Calculated properties

InN3Sc2 (I4/mmm, No. 139) (under biaxial strain of -0.5% in the (001) plane) was studied in GGA-PBE, where its strain-induced change in total energy equals 0.750 meV atom⁻¹ and its ⟨σ∥⟩ (tension positive) equals -1.822 GPa.
Within GGA-PBE, CdLi2O4Si (C222_1, No. 20) (uniaxial [001] strain of +1%) is found to have a strain-induced change in total energy of 0.266 meV atom⁻¹ and a σ_uniaxial (tensile > 0) of 0.821 GPa.
Within PET-OMAD-S (machine-learned potential), Ti (P6/mmm) (+2% biaxial strain in the (10-10) plane) is found to have a strain-induced change in total energy of 7.652 meV atom⁻¹ and a ⟨σ∥⟩ (tension positive) of 3.614 GPa.
HfO5W (Pmn2_1, No. 31) (under biaxial strain of -1% in the (100) plane) was studied in r2SCAN meta-GGA, where its strain-induced change in total energy equals 3.401 meV atom⁻¹ and its ⟨σ∥⟩ (tension positive) equals -3.615 GPa.
Within BKS (force field), SiO2 (P6222) (+1.5% biaxial strain in the (11-20) plane) is found to have a strain-induced change in total energy of 4.547 meV atom⁻¹ and a ⟨σ∥⟩ (tension positive) of 3.541 GPa.
Al5As3PSb (Imm2, No. 44) (under biaxial strain of +2.4% in the (001) plane) was studied in PET-OMat-S (machine-learned potential), where its strain-induced change in total energy equals 8.404 meV atom⁻¹ and its ⟨σ∥⟩ (tension positive) equals 2.267 GPa.
Within PET-OMat-S (machine-learned potential), O4TiV (Pmn2_1, No. 31) (sheared by +2.25% between the [001] and [100] axes) is found to have a strain-induced change in total energy of 1.251 meV atom⁻¹ and a shear stress σs of 1.038 GPa.
C4Hf2NbTa (C2/m, No. 12) ((001) in-plane biaxial strain of +3%, no out-of-plane cell relaxation) was studied in MACE-MPA-0 (machine-learned potential), where its strain-induced change in total energy equals 48.63 meV atom⁻¹ and its ⟨σ∥⟩ (tension positive) equals 20.20 GPa.
Within PET-OMat-S (machine-learned potential), AgAl5Cu4 (C2/m, No. 12) (uniaxial [010] strain of +1.2%) is found to have a strain-induced change in total energy of 0.851 meV atom⁻¹ and a σ_uniaxial (tensile > 0) of 1.554 GPa.
A sheet of MoSSe (+3.6% uniaxial strain along a shortest lattice vector) was studied in PBE+rVV10L, where its strain-induced change in total energy equals 12.48 meV atom⁻¹ and its uniaxial membrane stress (negative in compression) equals 3.603 N/m.
Ca5CdO6 (Cm) (+0.75% uniaxial strain along [100]) was studied in PET-OMAD-S (machine-learned potential), where its strain-induced change in total energy equals 0.338 meV atom⁻¹ and its σ_uniaxial (tensile > 0) equals 0.915 GPa.
Within PET-OMAD-S (machine-learned potential), InBSb2 (P-4m2) (+1% biaxial strain in the (001) plane) is found to have a strain-induced change in total energy of 1.441 meV atom⁻¹ and a ⟨σ∥⟩ (tension positive) of 0.893 GPa.
BaGe2MgO8Sr2 (P-3m1, No. 164) (under biaxial strain of -3% in the (0001) plane) was studied in SevenNet-l3i5 (machine-learned potential), where its strain-induced change in total energy equals 16.43 meV atom⁻¹ and its ⟨σ∥⟩ (tension positive) equals -6.416 GPa.
Within r2SCAN meta-GGA, GaN6Sc4Y (Cmmm, No. 65) (under biaxial strain of -1.6% in the (010) plane) (remark: doubtful) is found to have a strain-induced change in total energy of 7.916 meV atom⁻¹.
AlGa5N6 (P3m1, No. 156) (uniaxial [11-20] strain of +1%) was studied in MACE-MPA-0 (machine-learned potential), where its strain-induced change in total energy equals 0.963 meV atom⁻¹ and its σ_uniaxial (tensile > 0) equals 2.680 GPa.
Within PET-OMat-S (machine-learned potential), CdCsF2I (Pmmm, No. 47) (under biaxial strain of +0.5% in the (001) plane) is found to have a strain-induced change in total energy of 0.257 meV atom⁻¹ and a ⟨σ∥⟩ (tension positive) of 0.290 GPa.
Within PBE+D3(BJ), HfS4Sn (P-3m1, No. 164) (uniaxial [11-20] strain of -1%) is found to have a strain-induced change in total energy of 0.905 meV atom⁻¹ and a σ_uniaxial (tensile > 0) of -1.316 GPa.
Within GGA-PBE, ZnRh2O4 (Fd-3m) (-1% biaxial strain in the (001) plane) is found to have a strain-induced change in total energy of 1.782 meV atom⁻¹ and a ⟨σ∥⟩ (tension positive) of -2.326 GPa.
Within PET-OMat-S (machine-learned potential), AuCuIn8Mn2 (P422, No. 89) (+2% [110] uniaxial strain, lateral dimensions fixed) is found to have a strain-induced change in total energy of 2.317 meV atom⁻¹ and a σ_uniaxial (tensile > 0) of 1.590 GPa.
Hf3NbO8 (I-42m, No. 121) (uniaxial [001] strain of -0.5%) was studied in MACE-MPA-0 (machine-learned potential), where its strain-induced change in total energy equals 0.246 meV atom⁻¹ and its σ_uniaxial (tensile > 0) equals -1.466 GPa.
α-rhombohedral B (uniaxial [1-100] strain of +1.5%) was studied in CHGNet 0.3.0 (machine-learned potential), where its strain-induced change in total energy equals 0.306 meV atom⁻¹ and its σ_uniaxial (tensile > 0) equals 0.832 GPa.
Within GFN1-xTB (tight binding), GeSi9 (R3m, No. 160) (under biaxial strain of -3% in the (0001) plane) is found to have a strain-induced change in total energy of 23.68 meV atom⁻¹ and a ⟨σ∥⟩ (tension positive) of -5.934 GPa.
Within GGA-PBEsol, Hf2ZrTiO8 (Pm) (-3.6% uniaxial strain along [001]) is found to have a strain-induced change in total energy of 5.537 meV atom⁻¹ and a σ_uniaxial (tensile > 0) of -3.842 GPa.
Within PET-OMat-S (machine-learned potential), B4CeCo6Y (P6/mmm, No. 191) (under biaxial strain of -3% in the (0001) plane) is found to have a strain-induced change in total energy of 20.69 meV atom⁻¹ and a ⟨σ∥⟩ (tension positive) of -11.03 GPa.